Task: estimate the GGA-PBEsol result for Cl incorporated on the O sublattice (ClO) in rhombohedral Ba$_{2}$SrRuO$_{6}$ in R$\bar{3}$, #148 (1 in 24) (remark: not the ground state).
Answer: density of electronic states g(E) within roughly 0.4 eV on either side of the Fermi level 0.372 states/eV per atom, spin polarization around the Fermi energy 76.23 %, total spin moment m$_{s}$ of the cell 8.995 μ_B and highest spin magnetic moment among all atomic sites 1.270 μ_B

Q: What does GGA-PBEsol give for a neutral C monovacancy (VC) in hexagonal Zr$_{3}$CN$_{2}$ in P$\bar{6}$m2, #187 (36-atom cell)?
A: The density of electronic states g(E) within roughly 0.4 eV on either side of the Fermi level is 0.293 states/eV per atom.

Task: estimate the HSE result for a neutral interstitial N atom (N$_{i}$) in cubic AgIn$_{2}$ in Fm$\bar{3}$m, #225 (24-atom cell).
Answer: density of electronic states g(E) within roughly 0.4 eV on either side of the Fermi level 0.326 states/eV per atom

Q: What does BEEF-vdW give for cubic Laves phase NbCo$_{2}$?
A: The density of electronic states g(E) within roughly 0.4 eV on either side of the Fermi level is 1.618 states/eV per atom.